## am-InGaZnO4, O atom (bonded to 1 In and 2 Ga; 2.56 Å from the defect) at interstitial H (charge +1; as a hydroxyl; nearest metals Ga at 2.4 Å, Ga at 2.6 Å, In at 2.7 Å, In at 2.8 Å and In at 2.8 Å)
LAK on r2SCAN geometries results
remark: such values missed their lab check; a learned potential made the glass
NQCC C_Q for ¹⁷O: 5.40 MHz